DFT results

Within DFT-HSE06, F substituting for O (6-fold site) in tetragonal SrTiO3 in I4/mcm (4.17% F) (remark: doubtful) is found to have a total magnetization of the cell of 0.500 μB and a largest atomic spin magnetic moment of 0.069 μB. Hf3Ti2Se10 in P-3m1 was studied in r2SCAN+D3(BJ), where its a-axis length equals 3.676 Å and its c-axis length equals 30.65 Å. Bi₂TeSe₂ in Cm was studied in SevenNet-0+D3(BJ) (machine-learned potential), where its bulk elastic modulus equals 41 GPa. HfNi₂Cu₃ in P6/mmm was studied in mBEEF, where its electronic DOS in a window of about ±0.4 eV centered on the Fermi energy equals 0.526 states/eV per atom.